Calculated properties

formula & space group & case & functional & remark & result \\
\hline
Sn$_2$O & No. 21 & - & r²SCAN+rVV10 & - & volume per atom 24 Å³ per atom \\
La2MnIrN4 & I41/a & - & r2SCAN & - & volume per atom 14 Å³ per atom \\
Cu$_5$NbO$_4$ & No. 2 & - & r2SCAN & - & enthalpy of formation -1.2 eV atom⁻¹ \\
La$_3$Mg$_4$Sb$_5$O$_{21}$ (3 0 $\bar{1}$) surface & No. 5 & - & r2SCAN & may be polar & surface energy 1.2 J m⁻² \\
La$_2$MgTe$_4$ & No. 24 & spin polarization neglected & r²SCAN+rVV10 & - & calculated density 6.11 g/cc; E$_{coh}$ per atom 4.47 eV atom⁻¹ \\
CrRh$_3$O$_6$ & No. 14 & - & r²SCAN+U & - & enthalpy of formation -1.3 eV atom⁻¹ \\
MnFe6Si & Cmmm & (010) surface & r2SCAN & - & surface energy 2.5 J m⁻² \\
NaWSi$_2$ & No. 12 & - & r2SCAN & - & volume per atom 19 Å³ per atom \\
KCrTe$_2$ & No. 227 & - & r²SCAN+rVV10 & - & calculated density 5.03 g/cc; energy above the lowest-energy combination of other phases 66 meV/atom; E$_{coh}$ per atom 3.16 eV atom⁻¹ \\
Fe$_{15}$Ni$_{17}$ (0001) surface & No. 166 & - & PBEsol & - & surface energy 2.3 J m⁻² \\
HgGeBr$_3$ & No. 2 & spin polarization neglected & r²SCAN+rVV10 & - & enthalpy of formation -0.5 eV atom⁻¹ \\
TlBaF$_5$ & No. 57 & - & G0W0@r²SCAN & - & offset of the lowest direct bandgap above the fundamental bandgap in one-shot GW before excitonic corrections 0.06 eV \\